First-principles data

monoclinic InPd$_{2}$F$_{8}$ (C2/m) | r2SCAN+rVV10 | log moment slope with log volume: 0.24 | hydrostatic bulk modulus: 49.0 GPa